DFT results

## Ag2ZnSnSTe3 [No. 8], +1% biaxial strain parallel to (001)
PBE0 results
calculated band-gap energy: 1.1 eV

## SbGa4PAs4 [R3m]
r²SCAN results
calculated band-gap energy: 0.0 eV